compound & symmetry & system & functional & remark & result \\
\hline
TiSi & Pnma & N interstitial migration & r²SCAN & not checked against measurements & migration energy E$_{m}$ along [010] excluding zero-point energy 0.95 eV; migration energy E$_{m}$ along [010] including zero-point energy 0.96 eV \\
NiSi & Pnma & H interstitial migration & r2SCAN+rVV10 on rescaled r2SCAN geometries & not checked against measurements & migration energy E$_{m}$ along [010] excluding zero-point energy 0.30 eV; diffusion barrier along [010] with r2SCAN zero-point correction 0.31 eV \\
IrSi & Pnma & H interstitial migration & RPBE on rescaled r2SCAN geometries & not checked against measurements & migration energy E$_{m}$ along [010] excluding zero-point energy 0.39 eV; diffusion barrier along [010] with r2SCAN zero-point correction 0.41 eV \\